Simulation summary

According to PBEsol, Fe substituting for Mn in La2MnPt4Si3 (P-4m2) (1 in 4) (remark: not the ground state) has a substitution energy E_sub of -0.02 eV.

At the PET-MAD-S 1.6 (machine-learned potential) level, a substitutional Hf impurity at the Y site (HfY) (next to 8 Mg and 6 Y) in tetragonal SrMg5Y4 (P4/mmm, no. 123) (1 in 16) shows a substitution energy E_sub of 0.97 eV.

At the MACE-MPA-0+D3(BJ) (machine-learned potential) level, a substitutional P impurity at the Te site (PTe) (site 1 of 3) in trigonal ordered Ga0.5Al0.5Te0.375Se0.625 (P3m1, no. 156) (1 in 9) shows a substitution energy E_sub of 0.68 eV.

At the r2SCAN level, a substitutional Cl impurity at the N site (ClN) (site 2 of 2) in rhombohedral Al8C3N4 (R-3m, no. 166) (1 in 12) (remark: doubtful) shows a substitution energy E_sub of 5.49 eV.